Compound & Space group & Case & Functional & Remark & Result \\
\hline
Si(100)-(2×1):H,NH2 with one of each on every dimer and all NH2 along the same edge of the row & - & O atom (in C2H4O2; bonded to C, and to Si of the surface) of reacted acetic acid (inserted into a surface Si-Si bond), surface coverage 0.85 nm⁻² & HSE06 ΔSCF on r²SCAN+rVV10 geometries & other products may be lower & core-level O 1s binding energy (from the vacuum level of the adsorbate-free surface, calibrated to one measured line) 535.80 eV \\
the reaction Co(CO)4* → Co(CO)3* + CO* on Co(0001) & - & - & r²SCAN+rVV10//rev-vdW-DF2 & this method puts whole depositions too far uphill; a ligand is bound by another atom than usual; its magnetic state may differ from rev-vdW-DF2's & reaction energy (each species adsorbed separately) -0.14 eV \\
aqueous-phase [Sn(H3SiO4)(OH)3(H2O)2] & - & distorted octahedral, singlet, ligand bound by 1 O, protonated at O ×3; ligand, in any protonation state: silicate & ωB97M-V/SMD//B3LYP-D4 with no outer waters & - & Wiberg bond order from Sn to the ligand's O 0.53; lowest Wiberg bond order from Sn to hydroxide 0.56; highest Wiberg bond order from Sn to hydroxide 0.62; lowest Wiberg bond order from Sn to water 0.27; highest Wiberg bond order from Sn to water 0.28 \\
SiH2I2 adsorbed on silanol-terminated α-cristobalite SiO2(101), 4.9 single (non-geminal) silanols per nm² & - & molecular adsorption, coverage 0.61 nm⁻² & r²SCAN+rVV10 & this method missed its lab check & adsorption energy (negative if bound) -0.51 eV \\
wurtzite zinc monoxide & - & substitutional Y on the Zn site (Y_Zn), q = +1, n_def = 1 × 10²⁰ cm⁻³, no scattering by free carriers & r²SCAN + T-matrix and Boltzmann transport & this method missed its lab check on dopants that give free carriers; the defect's scattering is probably a little low & mean phonon-defect scattering rate from the force-constant change alone (1.5 THz) 73 ns⁻¹; mean phonon-defect scattering rate from the force-constant change alone (2 THz) 49 ns⁻¹; mean phonon-defect scattering rate from the force-constant change alone (3 THz) 39 ns⁻¹; mean phonon-defect scattering rate from the force-constant change alone (4 THz) 20 ns⁻¹ \\
rutile phase of TiO2 & - & (100) film strained 25% of the way to the lattice of RuO2, space group Pnn2, the ideal rutile cell's axes & DFT-PBEsol & not checked against measurements & lattice constant a 4.584 Å; lattice constant b 4.561 Å; lattice constant c 2.978 Å; volume per formula unit 31.13 Å³ \\
amorphous oxide with a metal composition of In:Ga:Zn = 1:3:2 & - & O atom (bonded to 3 Ga; 3.77 Å from the defect) at interstitial H (charge -1; as a hydroxyl; nearest metals Ga at 2.3 Å, Zn at 2.5 Å, Ga at 2.8 Å, Zn at 2.8 Å and Ga at 2.9 Å) & DFT-r2SCAN & not checked against measurements; a learned potential made the glass; metals trap two of the electrons, and in HSE06 such forms are almost never as stable as charge +1; without the cell's charged background, about 0.2 eV higher per unit of positive charge; with the core hole its sign may differ & initial-state O 1s binding-energy shift (relative to its element's mean in the defect-free film) 0.20 eV; initial-state O 1s binding-energy shift (relative to the same atom without the defect) 0.09 eV \\
amorphous oxide with a metal composition of In:Ga:Zn = 4:2:3 & - & hydroxyl's H at interstitial H (charge -1; with two electrons trapped on metals) & LAK on r²SCAN geometries & such values missed their lab check, which had only other elements; a learned potential made the glass; most sites may ionize in a larger cell; some sites include a lasting rearrangement of the glass; most sites are probably less stable than at charge +1 & size of the quadrupole coupling C_Q of ²H (mean over the 5 sites where its O is bonded to 2 In and 1 Zn) 0.233 MHz; size of the quadrupole coupling C_Q of ²H (mean over the 3 sites where its O is bonded to 3 In) 0.222 MHz; size of the quadrupole coupling C_Q of ²H (mean over the 4 sites where its O is bonded to 1 In and 2 Zn) 0.252 MHz \\
Ir(CH2CHCH2)(CO)3 adsorbate on IrSi(011) with Si termination, indexed with axes b < a < c & - & - & rev-vdW-DF2 & this method missed its lab check & adsorption energy (negative if bound) -2.93 eV; formation energy (against Ir(s), CH4(g), H2O(g) and H2(g)) 6.77 eV \\
Te_i (intralayer) in free-standing monolayer 2H-MoTe2 & - & - & DFT-HSE06 & the same atoms are lower as another defect; such sites, shapes and spins missed their lab check & net spin moment (charge +2) 0.0 μB; net spin moment (charge +1) 1 μB \\
erbium-doped wurtzite AlN (8.33% of cation sites) & - & zero pressure, one Al44Er4N48 SQS, single-domain state & DFT-r2SCAN & not checked against measurements & elastic constant C11 361 GPa; elastic constant C12 138 GPa; elastic constant C13 114 GPa; elastic constant C33 330 GPa; elastic constant C44 111 GPa \\
gaseous SiH(OH)2 & - & name: hydridodihydroxosilicon & ωB97M-V//ωB97X-D3(BJ) & not checked against measurements & vertical ionization energy 8.01 eV; adiabatic ionization energy 6.71 eV; vertical electron affinity 0.49 eV; adiabatic electron affinity 1.21 eV; anion vertical detachment energy 1.91 eV \\
the gas-phase reaction Al(C2H5)Cl2 → Al(CH2)Cl2 + CH3 & - & - & a collision-limit estimate on r²SCAN-D4//PBE0-D3(BJ) with Lindemann falloff & not checked against measurements & log10 of an upper bound on the rate constant in s⁻¹ (300 °C, in 100 Pa of N2) -10.2 \\
one extra H2O molecule (intact or dissociated into two OH groups) in amorphous In-Ga-Zn-O (In:Ga:Zn = 5:1:3) & - & at a site beside a void where it rests at charge 0 as two hydroxyls, with O bonded to Zn at 1.93 Å, In at 2.14 Å, and O bonded to In at 2.18 Å, Zn at 2.22 Å, In at 2.25 Å & DD-PBE0 & a learned potential made the glass; not checked against measurements, and a related check on crystals missed; one site in one model & energy as two hydroxyls less that as the whole molecule -0.36 eV \\
O_Se point defect in suspended monolayer 1T-ZrSe2 & - & - & r²SCAN+rVV10 & a lower bound, as the guest's own compounds aren't counted; not checked against measurements & formation energy when neutral (Zr-rich, with O from O2 gas) -5.00 eV; formation energy when neutral (Se-rich, with O from O2 gas) -2.76 eV \\
4H-SiC & P63mc & interstitial W, 4H polytype, charge +3, spin 1/2, about Cs symmetry, nucleus: W with 6 C at 1.98 to 2.48 Å and 5 Si at 2.25 to 2.50 Å, part of the defect and with the most spin & PBEsol on HSE06 geometries & - & net spin on the atom (in its Voronoi cell) 0.342 electrons \\
surface reaction CHC(ads) + O(ads) → C2(ads) + OH(ads) on Pt(111) & - & - & r²SCAN+rVV10//rev-vdW-DF2 & the same calculation in rev-vdW-DF2 missed its lab check & activation barrier from the separately adsorbed reactants 1.63 eV \\
CHC_ads → C2_ads + H_ads on silicon-terminated NbSi2(10-12) & - & - & rev-vdW-DF2 & not checked against measurements & reaction energy (each species adsorbed separately) 0.69 eV \\
pristine Ir(111) & - & C atom (bonded to O and Mo, and to Ir of the surface; one of 3 alike) of intact adsorbed Mo(CO)6, surface coverage 0.98 nm⁻² & r²SCAN+rVV10 & at best metastable, as a reacted form is lower & bond length C-O 1.17 Å; bond length C-Mo 2.34 Å; bond length C-Ir (to the surface) 1.93 Å; height above the adsorbate-free surface's top heavy atom 2.0 Å \\
formation of [AlCl2(H2O)4]⁺ from [AlCl(H2O)5]²⁺ and Cl⁻ in water with loss of H2O & - & - & r²SCAN-D4/SMD//B3LYP-D4 with 12 explicit outer waters & the same calculation in ωB97M-V/SMD missed its lab check; the method's mean absolute error on like measurements is 1.9 log units; a structure keeps a stray imaginary mode & log10 of the binding constant at 25 °C -6.5 \\
CCHC(O)CHCCHC* dissociation into CCHCCHCO* and CHC* on Ru(0001) & - & - & optB88-vdW//rev-vdW-DF2 & not checked against measurements & reaction energy (each species adsorbed separately) 0.18 eV \\
wurtzite GaN with Gd on 8.33% of the cation sites & - & (0001) film at -3% biaxial strain, one quasi-random Ga44Gd4N48 cell & r²SCAN+rVV10 & this method missed its lab check & optical permittivity perpendicular to c 5.49; optical permittivity along c 5.85 \\
amorphous oxide with a metal composition of In:Ga:Zn = 1:2:1 & - & O atom (neighbours Ga at 1.92 Å (which has 4 O), Zn at 1.99 Å (4 O), Ga at 2.06 Å (3 O), In at 2.39 Å (6 O); 3.6 Å from the defect) at an O vacancy (charge 0; the missing O was bonded to 3 Ga; nearest metals Ga at 1.6 Å, Ga at 1.8 Å, Ga at 2.4 Å, Zn at 2.7 Å and Ga at 3.5 Å), convolved with a 1 eV broadening function, energies calibrated on the observed peak of ZnO & LAK with a full core hole on r²SCAN geometries & not checked against measurements; a learned potential made the glass & peak cross-section of the O K-edge absorption (1st of 2 peaks) 1.56 Mb; peak cross-section of the O K-edge absorption (2nd of 2 peaks) 0.89 Mb \\
Σ49 (853)[-111] symmetric tilt grain boundary in bcc W & - & - & LAK + Landauer transport & the same calculation in r2SCAN missed its lab check & specific resistance 1.46 fΩ m²; mean electron reflection probability 51.5 %; Landauer conductance per area 0.3530 ×10¹⁵ S/m² \\